Calculated properties

Formula  Space group  Case  Method  Magnetic moment [μB/atom]
Mn3Ru2CoAs3  Amm2  (010) face, d_slab = 5.5 Å  DFT (PBEsol)  1.36
MnNi3Zn2  P-3m1  (10-10) face, d_slab = 3.5 Å  DFT (PBEsol)  0.78